DFT results

F-43m GaN(110) on P4mm BaTiO3(110) / r2SCAN+rVV10 / interfacial work of separation: 1.31 J/m2 / minimum distance across the interface d_min: 1.91 Å / interface dipole Δ: 1.42 eV
orthorhombic BaPdS₂ (110) grown on trigonal Hf₂N₂S (0001), fit 2 / r2SCAN+rVV10 / interfacial work of separation: 0.577 J/m2 / minimum distance across the interface d_min: 2.71 Å / interface dipole Δ: -1.89 eV
Fd-3m SrPd2(111) on Pm-3m ScPd3(111) / r2SCAN+rVV10 / interfacial work of separation: 2.51 J/m2 / minimum distance across the interface d_min: 2.71 Å / work function difference (SrPd₂ minus ScPd₃): -1.66 eV
α-Li₂O (111) grown on hexagonal MoTe₂ (0001), fit 2 / r2SCAN+rVV10 / interfacial work of separation: 0.323 J/m2 / minimum distance across the interface d_min: 2.98 Å / interface dipole Δ: -0.517 eV
cubic MgSe₂ (100) grown on orthorhombic GeSe (100) / r2SCAN+rVV10 / interfacial work of separation: 0.314 J/m2 / minimum distance across the interface d_min: 3.11 Å / interface dipole Δ: 0.0380 eV
face-centered cubic Pd (111) grown on tetragonal Hf₃Ge₂ (110) / r2SCAN+rVV10 / interfacial work of separation: 4.84 J/m2 / minimum distance across the interface d_min: 2.31 Å / work function difference (Pd minus Hf₃Ge₂): 0.854 eV
cubic CdSe (100) grown on tetragonal BaTiO₃ (100) / r2SCAN+rVV10 / interfacial work of separation: 0.636 J/m2 / minimum distance across the interface d_min: 2.30 Å / interface dipole Δ: 0.739 eV
orthorhombic RuSb₂ (110) grown on cubic GaAs (110) / r2SCAN+rVV10 / interfacial work of separation: 0.846 J/m2 / minimum distance across the interface d_min: 2.55 Å / interface dipole Δ: -0.360 eV
monazite-type LaPO₄ (010)–Rh (001) interface / r2SCAN+rVV10 (remark: this method failed a lab check: a work of adhesion's change between two substrates) / interfacial work of separation: 0.860 J/m2 / work of adhesion (limited to the metal's work of cohesion): 0.856 J/m2 / wetting angle: 136 °
cubic ScAl₃ (100) grown on tetragonal Ba₂Nb₅O₉ (001) / r2SCAN+rVV10 / interfacial work of separation: 1.95 J/m2 / minimum distance across the interface d_min: 1.87 Å / work function difference (ScAl₃ minus Ba₂Nb₅O₉): 1.39 eV
monoclinic ZrSe₃ (001) grown on rhombohedral CdCN₂ (112̄0) / r2SCAN+rVV10 / interfacial work of separation: 0.332 J/m2 / minimum distance across the interface d_min: 3.20 Å / interface dipole Δ: -0.255 eV
tetragonal AlInP₂ (100) [zincblende (110)] grown on ferroelectric orthorhombic HfO₂ (110) / r2SCAN+rVV10 / interfacial work of separation: 1.46 J/m2 / minimum distance across the interface d_min: 1.78 Å / interface dipole Δ: 2.00 eV